Simulation summary

formula	system	theory	remark	result
zinc-blende SiC	N-for-C substitution next to a Si monovacancy, 3C phase, defect charge -1, total spin 1, near-C3v symmetry	DD-PBE0 on HSE06 geometries	such values missed their lab check; not corrected for spin contamination	zero-field splitting D (spin-spin part only) 1874 MHz; size of the zero-field splitting E (spin-spin part only) 0.00 MHz
tetragonal GeO₂	F-for-O substitution next to an O monovacancy, charge 0, spin 1/2, about C2v symmetry, nucleus: F with 1 Ge at 1.82 Å, part of the defect, 2.18 Å from the atom with the most spin	DFT-HSE06	-	net spin on the atom (in its Voronoi cell) 0.031 electrons; net p spin on the atom (in its PAW sphere) 0.023 electrons
pristine GaN(101̄0)	C atom (bonded to 3 H and C) of intact adsorbed Pt(MeCp)Me3, areal coverage of 1.01 per square nanometer	PBEsol ΔSCF on r2SCAN+rVV10 geometries	its lab check passed, but had no case like this; partly dissociated, with a bond stretched by over 18%; at best metastable, as a reacted form is lower	core-level C 1s binding energy (from the vacuum level of the adsorbate-free surface, calibrated to one measured line) 290.04 eV
α-cristobalite SiO₂(101) surface with 4.9 single silanol groups/nm²	reaction O-InMe(dmp)* + H2O → O-In(OH)(dmp)* + CH4 (co-reactant's ligand exchange; following O-H* + InMe2(dmp) → O-InMe(dmp)* + CH4; the grafted In is bonded to one O of the surface; dmp = 3-dimethylaminopropyl), 1.63 nm² supercell	RPBE//r2SCAN+rVV10	not checked against measurements	adsorption energy before reaction (negative if bound) -0.34 eV; reaction energy (from the separated reactants to the separated products) -0.90 eV; reaction energy (from the separated reactants to the separated products, at the best site found) -1.14 eV; reaction energy (from the separated reactants to the adsorbed products, before desorption) -0.81 eV; desorption energy of the gaseous product -0.09 eV